First-principles data

Within scalar-relativistic MP2, an isolated pair of neutral Zn and Os atoms (lowest electronic state found, classical scattering by the repulsive part of the potential, by centre-of-mass energy) (remark: not checked against measurements) is found to have a momentum transfer cross-section σmt at a collision energy of 100 eV of 4.40 Å².
Within scalar-relativistic r2SCAN, a neutral Na atom interacting with a neutral Sr atom in vacuum (collision treated classically, repulsive wall only, lowest state found, as a function of relative translational energy) (remark: not checked against measurements) is found to have a momentum transfer cross-section σmt at a collision energy of 100 eV of 3.48 Å², a momentum transfer cross-section σmt at a collision energy of 300 eV of 1.90 Å², a momentum transfer cross-section σmt at a collision energy of 1000 eV of 0.935 Å² and a momentum transfer cross-section σmt at a collision energy of 3000 eV of 0.423 Å².